Formula, Case, Functional, Remark, Result
a Si dangling bond (backed by three C) near the interface of nitrided SiO2 on the polar faces of 4H-SiC, "0.7 Å into the 4H-SiC from interface 1, the Si face, (0001), of 4H-SiC against nitrided SiO2, total charge 0, reaction: Si-H + NH3 → Si-NH2 + H2", HSE06 + transition-state theory with a kT/h prefactor, one path at one site in one model; an end point may not be fully relaxed; the path dips below its start; not checked against measurements, "common logarithm of the forward rate coefficient in s⁻¹, with zero-point correction, at 125 °C 8.0; common logarithm of the forward rate coefficient in s⁻¹, with zero-point correction, at 400 °C 10.2"
"Si(100)-(2×1), with one H on each dimer atom", "gain peak (mostly the Si-H stretch of SiH bonded to three Si) in the infrared difference spectrum (after less before, reacting groups only, field normal to the surface, 20 cm-1 line width) of the step Si-H* + Ru(EtCp)(dmpd) → Si-Ru(EtCp)* + Hdmpd (dmpd = 2,4-dimethylpentadienyl), 1.2 nm² cell", r2SCAN+rVV10, the product may have lower forms, wave number (harmonic) 2137 cm-1
wurtzite BeO, Na substitutional on Be (NaBe), HSE06, a lower state may be missing; a further charge may be stable; not checked against measurements, highest thermodynamically stable charge state 1 e; q_min (lowest stable charge state) -1 e
OH-terminated α-cristobalite SiO₂(101) with 4.9 single Si-OH groups per nm², "band of the Si-O stretch of OH bonded to Si and Sn (one mode per cell) at the reacting site before the step Sn-O-H* + HfCl4 → Sn-O-HfCl3* + HCl (earlier: SnCl4 binds at O-H and loses Cl as HCl, then H2O replaces the grafted group's Cl with OH, releasing HCl (three times)), 1.6 nm² surface cell", GGA-PBEsol, "not checked against measurements; rough, from few k-points", sum of the two in-plane components of the infrared intensity per cell 72 km/mol